| compound | theory | remark | result |
|---|---|---|---|
| lone Mo adatom on the Ti-alloyed Cu(111) surface, with Ti in 25% of top-layer sites | transition-state theory on RPBE with r2SCAN+rVV10's prefactor | not checked against measurements; the added element's arrangement is assumed; the prefactor is assumed, and may be tenfold off | surface exchange rate per path for the adatom at 25 °C 11 s⁻¹; surface exchange rate per path for the adatom at 100 °C 2500 s⁻¹; surface exchange rate per path for the adatom at 250 °C 1.2e+06 s⁻¹; surface exchange rate per path for the adatom at 400 °C 3.7e+07 s⁻¹ |
| Al adatom (single) on Al(111), top layer Al_3Ge in composition | transition-state theory on RPBE with r2SCAN+rVV10's prefactor | not checked against measurements; the added element's arrangement is assumed; the prefactor is assumed, and may be tenfold off; only a scale, as the barrier is under 3 kT | surface exchange rate per path for the adatom at 400 °C 2.1e+11 s⁻¹ |
| Mo adatom (single) on Mo(110), top layer Mo_3In in composition | transition-state theory on PBEsol with r2SCAN+rVV10's prefactor | not checked against measurements; the added element's arrangement is assumed; the prefactor is assumed, and may be tenfold off | surface exchange rate per path for the adatom at 25 °C 2.9e-24 s⁻¹; surface exchange rate per path for the adatom at 100 °C 7e-17 s⁻¹; surface exchange rate per path for the adatom at 250 °C 1.8e-08 s⁻¹; surface exchange rate per path for the adatom at 400 °C 0.00084 s⁻¹ |
| a single Cu adatom on W(110) with Bi in a quarter of its top layer | transition-state theory on PBEsol with r2SCAN+rVV10's prefactor | not checked against measurements; the adatom is metastable, as it's lower once it enters or rearranges the surface; probably depends on the cell's size; the added element's arrangement is assumed; the prefactor is assumed, and may be tenfold off | surface exchange rate per path for the adatom at 25 °C 0.00026 s⁻¹; surface exchange rate per path for the adatom at 100 °C 0.52 s⁻¹; surface exchange rate per path for the adatom at 250 °C 2900 s⁻¹; surface exchange rate per path for the adatom at 400 °C 350000 s⁻¹ |
| a single Cu adatom on Ru(0001) with Sb in a quarter of its top layer | transition-state theory on r2SCAN+rVV10 with PBEsol's prefactor | not checked against measurements; the slab's magnetism may be an artefact; the added element's arrangement is assumed; the prefactor is assumed, and may be tenfold off | surface exchange rate per path for the adatom at 25 °C 0.0011 s⁻¹; surface exchange rate per path for the adatom at 100 °C 1.4 s⁻¹; surface exchange rate per path for the adatom at 250 °C 4500 s⁻¹; surface exchange rate per path for the adatom at 400 °C 400000 s⁻¹ |
| lone Co adatom on the In-alloyed Ta(110) surface, with In in 25% of top-layer sites | transition-state theory on r2SCAN+rVV10 | not checked against measurements; functionals disagree on its spin; the added element's arrangement is assumed; the prefactor is assumed, and may be tenfold off | surface exchange rate per path for the adatom at 25 °C 0.0017 s⁻¹; surface exchange rate per path for the adatom at 100 °C 2.1 s⁻¹; surface exchange rate per path for the adatom at 250 °C 6700 s⁻¹; surface exchange rate per path for the adatom at 400 °C 590000 s⁻¹ |